Computed values

Formula & Symmetry & System & Functional & Remark & Result \\
\hline
Ti2Ag & I4/mmm & +0.75% uniaxial strain along [100] & DFT-PBEsol & - & density of states within about 0.2 eV of the Fermi level 0.691 states/eV per atom; mean Fermi velocity 3.299 10⁵ m/s; energy relative to the unstrained cell 0.070 meV/atom; uniaxial stress, positive in tension 0.680 GPa \\
CoNiAgCu & Pmm2, orthorhombic & uniaxial strain ε = +0.5% along [001] & DFT (LDA) & - & density of states within about 0.2 eV of the Fermi level 1.143 states/eV per atom; mean Fermi velocity 2.378 10⁵ m/s; spin polarisation near the Fermi level -64.41 %; largest spin moment on one atom 1.549 μB; magnetocrystalline anisotropy (positive for an easy axis) 0.068 meV/atom; magnetocrystalline anisotropy per volume (positive for an easy axis) 0.921 MJ/m³ \\
In$_3$GaAs$_4$ & I4/mmm, tetragonal & (001) biaxial strain, ε$_∥$ = +1.6%, ε$_⊥$ = 0 & DFT-PBEsol & - & density of states within about 0.2 eV of the Fermi level 0.567 states/eV per atom; energy relative to the unstrained cell 6.105 meV/atom; mean in-plane stress, positive in tension 2.721 GPa \\
Fe3Co4Pd & Pm & - & DFT (r2SCAN) & - & density of states within about 0.2 eV of the Fermi level 0.697 states/eV per atom; spin polarisation near the Fermi level -62.40 %; largest spin moment on one atom 2.909 μB \\
Ti$_2$CoNiSi$_2$ & R3m, rhombohedral & (0001) biaxial strain, ε$_∥$ = +3%, ε$_⊥$ = 0 & hybrid DFT (HSE06) & doubtful: the average over energy may be far from the value at the Fermi level itself, and can even change the other way & density of states within about 0.2 eV of the Fermi level 0.551 states/eV per atom \\
FePt$_4$Zn & P4/mmm, tetragonal & - & DFT (r2SCAN) & - & density of states within about 0.2 eV of the Fermi level 0.525 states/eV per atom; spin polarisation near the Fermi level -32.91 %; shear modulus (Hill average) 73.90 GPa; Young's modulus (Hill average) 199.8 GPa; elastic constant C11 359.3 GPa; elastic constant C12 126.4 GPa \\
Rh4AuPb3 & P4/mmm & - & DFT (LDA) & - & density of states within about 0.2 eV of the Fermi level 0.427 states/eV per atom \\
BaCa$_3$Sn$_2$Sb$_4$ & C2, monoclinic & P = 2 GPa & hybrid DFT (HSE06) & - & density of states within about 0.2 eV of the Fermi level 0.263 states/eV per atom \\